DFT results

GGA-PBEsol gives monoclinic ordered Ba0.25Sr0.25Ca0.5ZnSn [C2/m] a mean Ba–neighbor distance (14 nearest neighbors) of 3.675 angstrom and a mean Sr–neighbor distance (14 nearest neighbors) of 3.677 angstrom. GGA-PBEsol predicts that monoclinic Ba2EuCu6Al3 [C2/m] has a mean Ba–neighbor distance (14 nearest neighbors) of 3.461 angstrom and a mean Eu–neighbor distance (14 nearest neighbors) of 3.442 angstrom.